{"formula": "interstitial oxygen near the interface between HfO2 and Ge(001)", "case": "7.2 Å into the Ge from interface 2, the lower (001) face of Ge against HfO2, bonded to 2 Ge at charge 0", "xc": "HSE06 hybrid DFT", "remark": "one site in one model; shallow levels aren't counted", "charge state of lowest formation energy over the whole Ge band gap [e]": 0.00}
{"formula": "Ge dangling bond (backed by three O) with added OH near the interface of GeO2 on Ge(001)", "case": "3.6 Å into the amorphous GeO2 from interface 2", "xc": "r2SCAN meta-GGA", "remark": "one site in one model; shallow levels aren't counted; a lower structure may be missing", "charge state of lowest formation energy over the whole Ge band gap [e]": 0.00}